Computed values

crystal  system  functional  remark  result
a shorted capacitor of tetragonal (P4mm) KNbO3 (001) between Au(001) electrodes  16 cation planes thick, ending in NbO2 below and KO above, fcc Au strained to fit the film, abrupt single-domain model, polarized toward the top interface  RPBE on r2SCAN+rVV10 geometries  the same calculation in HSE06 missed its lab check; sensitive to the k-mesh; a band edge is near the Fermi level in r2SCAN+rVV10, so carriers may spill into the film  electron SBH at the interface on the tail side of the polarization vector 0.04 eV; electron barrier height for polarization directed toward the interface 1.13 eV; hole SBH at the interface on the tail side of the polarization vector 1.61 eV; E_F − E_V at the interface that the polarisation points towards 0.52 eV
a shorted capacitor of polar (Pca21) Hf0.5Zr0.5O2 (001) between Ta-ended TaN(111) electrodes  8 cation planes thick, ordered alloy, rock-salt TaN strained to fit the film, abrupt single-domain model, polarization counted from cubic fluorite, with 1/2 O removed and 1/2 N added for each outermost cation at its top interface, polarized toward the top interface  LDA on r2SCAN+rVV10 geometries  the same calculation in HSE06 missed its lab check; an electrode reconstructed; a band edge is near the Fermi level in r2SCAN+rVV10, so carriers may spill into the film; electrons in the film probably pin an interface's barrier  electron SBH at the interface on the tail side of the polarization vector 0.72 eV; electron barrier height for polarization directed toward the interface 0.19 eV; hole SBH at the interface on the tail side of the polarization vector 3.25 eV; E_F − E_V at the interface that the polarisation points towards 3.79 eV
wurtzite Al0.67Sc0.33N(0001) capacitor with short-circuited Mo(110) electrodes  8 cation planes thick, ordered alloy with zigzag chains of the rarer cation, bcc Mo strained to fit the film, abrupt single-domain model, with Ru in place of the metal of the electrode's first plane at its top interface, polarized away from the top interface  LDA on r2SCAN+rVV10 geometries  the same calculation in HSE06 missed its lab check; an electrode reconstructed  electron SBH at the interface on the tail side of the polarization vector 1.26 eV; electron barrier height for polarization directed toward the interface 1.04 eV; hole SBH at the interface on the tail side of the polarization vector 1.46 eV; E_F − E_V at the interface that the polarisation points towards 1.68 eV
shorted VN/BaTiO3/VN ferroelectric capacitor (tetragonal P4mm film, all layers (001)-oriented)  16 cation planes thick, ending in TiO2 below and BaO above, rock-salt VN strained to fit the film, abrupt single-domain model, polarized away from the top interface  spin-polarized r2SCAN+rVV10 on geometries relaxed without spin  the same calculation in HSE06 missed its lab check; carriers spilled into the film in r2SCAN+rVV10, so barriers and fields reflect a pinned band edge, not the interface  electron SBH at the interface on the tail side of the polarization vector -0.39 eV; electron barrier height for polarization directed toward the interface -0.08 eV; hole SBH at the interface on the tail side of the polarization vector 2.63 eV; E_F − E_V at the interface that the polarisation points towards 2.32 eV
a shorted capacitor of polar (Pca21) Hf0.5Zr0.5O2 (001) between O-ended RuO2(100) electrodes  8 cation planes thick, ordered alloy, rutile RuO2 strained to fit the film, abrupt single-domain model, polarization counted from cubic fluorite, with 1/2 N added for each outermost cation at its top interface, polarized away from the top interface  RPBE on r2SCAN+rVV10 geometries  the same calculation in HSE06 missed its lab check; sensitive to spin  electron SBH at the interface on the tail side of the polarization vector 3.04 eV; electron barrier height for polarization directed toward the interface 1.82 eV; hole SBH at the interface on the tail side of the polarization vector 1.09 eV; E_F − E_V at the interface that the polarisation points towards 2.31 eV
a shorted capacitor of tetragonal (P42/nmc) Hf0.5Zr0.5O2 (100) between RuAl(110) electrodes  8 cation planes thick, ordered alloy, clamped to the polar phase's lattice, pseudocubic indices, fourfold axis in the plane along the polar phase's long axis, CsCl-type RuAl strained to fit the film, abrupt single-domain model  RPBE on r2SCAN+rVV10 geometries  the same calculation in HSE06 missed its lab check  mean of the top- and bottom-electrode barrier heights for electrons 1.12 eV; hole Schottky barrier φ_p (top and bottom interface average) 3.25 eV
a shorted capacitor of polar (Pca21) Hf0.5Zr0.5O2 (001) between N-ended TiN(111) electrodes  8 cation planes thick, ordered alloy, rock-salt TiN strained to fit the film, abrupt single-domain model, polarization counted from cubic fluorite, with 1 O removed for each outermost cation at its top interface, polarized toward the top interface  LDA on r2SCAN+rVV10 geometries  the same calculation in HSE06 missed its lab check; an electrode reconstructed  electron SBH at the interface on the tail side of the polarization vector 1.22 eV; electron barrier height for polarization directed toward the interface 0.47 eV; hole SBH at the interface on the tail side of the polarization vector 2.72 eV; E_F − E_V at the interface that the polarisation points towards 3.48 eV
short-circuited W(110)/Pca2_1-Hf0.5Zr0.5O2(001)/W(110) heterostructure  8 cation planes thick, ordered alloy, bcc W strained to fit the film, abrupt single-domain model, polarization counted from cubic fluorite, with Hf in place of all the outermost cations at its top interface, polarized toward the top interface  PBEsol with a finer k-mesh on r2SCAN+rVV10 geometries  the same calculation in HSE06 missed its lab check  electron SBH at the interface on the tail side of the polarization vector 1.30 eV; electron barrier height for polarization directed toward the interface 1.71 eV; hole SBH at the interface on the tail side of the polarization vector 2.75 eV; E_F − E_V at the interface that the polarisation points towards 2.34 eV
short-circuited Mo(110)/Pca2_1-Hf0.5Zr0.5O2(001)/Mo(110) heterostructure  8 cation planes thick, ordered alloy, bcc Mo strained to fit the film, abrupt single-domain model, polarization counted from cubic fluorite, with Ta in place of all the outermost cations and 1/2 O added for each outermost cation at its top interface, polarized toward the top interface  LDA on r2SCAN+rVV10 geometries  the same calculation in HSE06 missed its lab check  electron barrier height for polarization directed toward the interface 1.11 eV
short-circuited SrNbO3/KNbO3/SrNbO3 (001) capacitor with a tetragonal P4mm film and SrO-terminated electrodes  17 cation planes thick, ending in NbO2, cubic perovskite SrNbO3 strained to fit the film, started as one domain, polarity named as it started  LDA on r2SCAN+rVV10 geometries  the same calculation in HSE06 missed its lab check; the film split into two opposed domains, so its polarization and field are only means; sensitive to the k-mesh; carriers spilled into the film in r2SCAN+rVV10, so barriers and fields reflect a pinned band edge, not the interface; rough, as the potential in the film isn't linear  electron SBH at the interface on the tail side of the polarization vector -0.52 eV; electron barrier height for polarization directed toward the interface -0.42 eV; hole SBH at the interface on the tail side of the polarization vector 2.02 eV; E_F − E_V at the interface that the polarisation points towards 1.92 eV
a shorted capacitor of wurtzite AlN (0001) between Ag(001) electrodes  8 cation planes thick, fcc Ag strained to fit the film, abrupt single-domain model  r2SCAN+rVV10  the same calculation in HSE06 missed its lab check; the electrode is strained by up to 7.0%; an electrode reconstructed  electron SBH at the interface on the tail side of the polarization vector 3.99 eV; electron barrier height for polarization directed toward the interface 2.48 eV; hole SBH at the interface on the tail side of the polarization vector 0.90 eV; E_F − E_V at the interface that the polarisation points towards 2.40 eV
a shorted capacitor of polar (Pca21) Hf0.5Zr0.5O2 (001) between NbN(001) electrodes  8 cation planes thick, ordered alloy, rock-salt NbN strained to fit the film, abrupt single-domain model, polarization counted from cubic fluorite  LDA on r2SCAN+rVV10 geometries  the same calculation in HSE06 missed its lab check; the electrode is strained by up to 6.6%; the film became distorted at an interface  electron SBH at the interface on the tail side of the polarization vector 2.01 eV; electron barrier height for polarization directed toward the interface 0.90 eV; hole SBH at the interface on the tail side of the polarization vector 1.97 eV